Calculated properties

amorphous In-Ga oxide (In:Ga = 3:1), O atom (bonded to 3 In and 1 Ga; 3.94 Å from the defect) at an O vacancy holding two H (charge +2; as one H on metal and a hydroxyl; the missing O was bonded to 1 In and 2 Ga; nearest metals In at 1.8 Å, Ga at 1.8 Å, Ga at 2.7 Å, Ga at 2.9 Å and Ga at 3.5 Å) | LAK on r2SCAN geometries (remark: such values missed their lab check; a learned potential made the glass) | C_Q(¹⁷O) -2.31 MHz
amorphous In-Ga-Zn oxide (In:Ga:Zn = 1:1:2), O atom (bonded to 1 In, 1 Ga and 2 Zn; 2.86 Å from the defect) at an O vacancy (charge 0; the missing O was bonded to 2 In and 2 Zn; nearest metals Zn at 1.7 Å, In at 2.0 Å, In at 2.1 Å, Zn at 2.4 Å and In at 3.2 Å) | LAK on r2SCAN geometries (remark: such values missed their lab check; a learned potential made the glass) | C_Q(¹⁷O) -2.87 MHz
non-crystalline InGaZnO4 formed by cooling at 3 kelvin per picosecond, O atom (bonded to 2 In, 1 Ga and 1 Zn; 3.03 Å from the defect) at an O vacancy holding two H (charge +2; as one H on metal and a hydroxyl; the missing O was bonded to 2 In and 1 Ga; nearest metals Ga at 1.9 Å, In at 2.0 Å, In at 2.3 Å, Ga at 3.3 Å and Zn at 3.6 Å) | LAK on r2SCAN geometries (remark: such values missed their lab check; a learned potential made the glass; the sign means little, as η is near 1) | C_Q(¹⁷O) -2.39 MHz
amorphous In-Ga mixed oxide with a molar In-to-Ga ratio of 1:1, O atom (of a hydroxyl; neighbours Ga at 1.85 Å (which has 4 O), In at 2.14 Å (3 O); H at 0.992 Å; 0.99 Å from the defect) at interstitial H (charge -1; as a hydroxyl; nearest metals Ga at 2.3 Å, In at 2.5 Å, In at 2.8 Å, In at 3.1 Å and In at 3.4 Å) | r2SCAN meta-GGA (remark: such values missed their lab check; a learned potential made the glass; metals trap two of the electrons, and in HSE06 such forms are almost never as stable as charge +1; includes a lasting rearrangement of the glass) | C_Q(¹⁷O) 6.90 MHz | quadrupolar asymmetry parameter η_Q 0.56